Computed values

r2SCAN+rVV10 run on hydroxylated (101) surface of α-cristobalite SiO2, 4.9 OH nm⁻², all single silanols, reaction O-H* + CoCp(CO)2 → O-Co(CO)2* + CpH (first ligand exchange), 1.63 nm² surface cell (remark: this method missed its lab check on barriers; a spin crossing wasn't calculated) finished: barrier height referenced to the adsorbed state = 1.88 eV, apparent barrier referenced to separated reactants = 1.10 eV, backward barrier from the adsorbed products = 0.75 eV, overall activation energy, largest rise from any state to a later one, with desorption included = 2.20 eV
ωB97M-V//r2SCAN+rVV10 run on otherwise H-terminated Ge(001)-(2×1), reaction Ga(C2H5)2* → GaH(C2H5)* + C2H4(g) (β-hydride elimination; the group's β H atom goes to the Ga atom that bore the alkyl) at the two atoms of one dimer (Ge-Ga(C2H5)2 and Ge-H), 2.56 nm² surface cell (remark: not checked against measurements) finished: energy barrier = 1.55 eV, backward barrier from the adsorbed products = 0.67 eV, overall activation energy, largest rise from any state to a later one, with desorption included = 1.55 eV
HSE06-D3(BJ)//r2SCAN+rVV10 run on (111) surface of silicon with every outermost atom terminated by a single hydrogen atom, etch step (*Si)3Si(CH3) + HCl(g) → (*Si)2SiCl(CH3) + *SiH (HCl breaking the Si-Si back bond), 1.15 nm² surface cell (remark: r2SCAN+rVV10 missed its lab check on barriers; a lower path may exist) finished: E_act (adsorbed reactants → TS) = 1.95 eV, ΔE‡ measured from the separated reactants = 1.76 eV, ΔE‡_rev = 1.49 eV, overall activation barrier ΔE‡ (largest uphill difference between any state and a subsequent one) = 1.95 eV
RPBE//r2SCAN+rVV10 run on clean monoclinic ZrO2(001) surface, etch step *ZrBr2 + HBr(g) → *ZrBr2-Br + H (on 1 O), where Br is shared with Zr (HBr splitting its H-Br bond; once the site has reacted with 2 HBr), 1.07 nm² surface cell (remark: not checked against measurements; a barrierless path may exist; the molecule first splits at other atoms; the saddle may be that of another motion; the surface is metastable, as it has a lower form) finished: E_act (adsorbed reactants → TS) = 1.02 eV, ΔE‡ measured from the separated reactants = 1.19 eV, overall activation barrier ΔE‡ (largest uphill difference between any state and a subsequent one) = 1.19 eV
HSE06-D3(BJ)//r2SCAN+rVV10 with a CCSD(T) cluster correction run on β-Si3N4(0001) with 6.0 Si-H and 6.0 NH per nm², etch step (*N)2(*NH)SiH + H2O(g) → (*N)2SiH(OH)···*NH2 (H2O adding across the Si-N back bond (to *NH)), 1.50 nm² surface cell (remark: r2SCAN+rVV10 missed its lab check on barriers) finished: E_act (adsorbed reactants → TS) = 1.73 eV, ΔE‡ measured from the separated reactants = 1.36 eV, ΔE‡_rev = 0.77 eV, overall activation barrier ΔE‡ (largest uphill difference between any state and a subsequent one) = 1.73 eV
HSE06-D3(BJ)//r2SCAN+rVV10 run on GaN(0001), with OH on three in four of the top Ga atoms and H2O on the rest, reaction O-H* + TiCl4 → O-TiCl3* + HCl (first ligand exchange), 1.05 nm² cell (remark: r2SCAN+rVV10 missed its lab check on barriers; a higher saddle may lie on the way; other bonds change too; the polar slab has an unscreened field; the saddle may be that of another motion) finished: barrier height referenced to the adsorbed state = 1.49 eV, apparent barrier referenced to separated reactants = -0.28 eV, Ea,rev (from an intermediate) = 1.60 eV, overall activation energy, largest rise from any state to a later one, with desorption included = 1.49 eV
RPBE//r2SCAN+rVV10 run on AlN(10-10) with each topmost Al capped by one NH2 and each topmost N by one H, etch step *Al + *NH2 + HCl(g) + H2O(g) → *Al-Cl + H2O(g) + NH3(g) (HCl turning NH2 into NH3, with H2O as the proton's relay), 0.93 nm² surface cell (remark: not checked against measurements; a higher saddle may lie on the way; the saddle covers only a later part of the step) finished: barrier height above the first point on the reaction path = 1.28 eV, ΔE‡ measured from the separated reactants = 0.07 eV, overall activation energy (maximum energy rise from any state to any later state, desorption included) = 1.28 eV